TaIrSi (P21/m), Bi substituting for Si (next to 5 Ir and 4 Ta), 1 in 12
functional: DFT (r2SCAN)
cell length a: 6.420 Å
unit-cell edge length b: 3.842 Å
unit-cell edge length c: 11.04 Å
average of the 9 shortest interatomic distances from the doping site: 2.739 Å
change in cell volume per atom: 2.714 %

WMo₃CrC₅ (#38), Co at the Cr position, 1 of 5 replaced
functional: DFT (r2SCAN)
cell length a: 2.790 Å
unit-cell edge length b: 2.880 Å
unit-cell edge length c: 24.79 Å
average of the 6 shortest interatomic distances from the doping site: 2.149 Å
change in cell volume per atom: -0.039 %

PbZrO₃ (#74), Y at the Zr position, 1 of 6 replaced
functional: DFT (r2SCAN)
cell length a: 5.889 Å
unit-cell edge length b: 8.236 Å
unit-cell edge length c: 5.913 Å
average of the 6 shortest interatomic distances from the doping site: 2.235 Å
change in cell volume per atom: 1.325 %

MgCo₂Sn (#123)
functional: DFT (r2SCAN)
cell length a: 4.194 Å
unit-cell edge length c: 3.146 Å

Y₂Zr₂O₇ (#12), F at the O position (4-fold site), 1 of 21 replaced
functional: hybrid DFT (HSE06)
cell length a: 6.851 Å
unit-cell edge length b: 9.489 Å
unit-cell edge length c: 5.641 Å
average of the 4 shortest interatomic distances from the doping site: 2.418 Å
change in cell volume per atom: 0.553 %

LaPt3PdB (P-31m)
functional: DFT (r2SCAN)
cell length a: 5.490 Å
unit-cell edge length c: 7.686 Å

CuCNS (P63mc), Rh substituting for Cu, 25% Rh
functional: DFT (r2SCAN)
cell length a: 3.719 Å
unit-cell edge length c: 11.12 Å
change in cell volume per atom: -1.809 %

YTa₃N₆ (#11), As at the N position (site 6 of 6), 1 of 24 replaced
functional: hybrid DFT (HSE06)
cell length a: 8.598 Å
unit-cell edge length b: 3.172 Å
average of the 5 shortest interatomic distances from the doping site: 2.579 Å

Ti₆CoCu₅ (#35)
functional: DFT (r2SCAN)
cell length a: 4.349 Å
unit-cell edge length b: 13.04 Å
unit-cell edge length c: 5.897 Å
mass per unit volume: 6.595 g/cm^3
⟨d_NN⟩: 2.523 Å
separation of the closest pair of atoms: 2.456 Å

ZrAgZn₂ (#225), Mg at the Zn position, 1 of 16 replaced
functional: DFT (r2SCAN)
cell length a: 6.450 Å
average of the 8 shortest interatomic distances from the doping site: 2.876 Å
change in cell volume per atom: 1.066 %

Pd3As2 (Ibam)
functional: DFT (r2SCAN)
cell length a: 6.319 Å
unit-cell edge length b: 10.27 Å
unit-cell edge length c: 5.153 Å
mass per unit volume: 9.317 g/cm^3
⟨d_NN⟩: 2.470 Å
separation of the closest pair of atoms: 2.458 Å

PtPdNi₂Ge₄ (#6), Zn at the Pt position, 1 of 4 replaced
functional: DFT (r2SCAN)
cell length a: 5.533 Å
unit-cell edge length b: 3.540 Å
unit-cell edge length c: 6.060 Å
average of the 10 shortest interatomic distances from the doping site: 2.716 Å
change in cell volume per atom: 0.362 %